[G0W0@r2SCAN] trigonal platinum diselenide (PtSe2) (space group P-3m1, #164), r2SCAN-optimized structure: calculated energy band gap = 0.8 eV [lab value: PtSe2 (1T, P-3m1): band gap = 0.62 eV (film, bilayer, scanning tunneling spectroscopy)]
[r2SCAN+SOC] V6MnAl (space group Amm2): orbital moment μL of Mn for b-axis magnetisation = 0.004 μ_B, orbital moment μL of Mn for spins parallel to the c axis = 0.006 μ_B